DFT results

Formula	Case	Method	Bader charge of the reacting In atom at the transition state [e]	Bader charge of the reacting As atom at the transition state [e]	Bader charge of the reacting Si atom at the transition state [e]	Bader charge of the reacting N atom at the transition state [e]
clean InAs(110)	reaction SiH3(NiPr2) → SiH3* + NiPr2* (dissociative adsorption), 1.57 nm² cell	r2SCAN+rVV10	0.95	-0.93	2.61	-1.28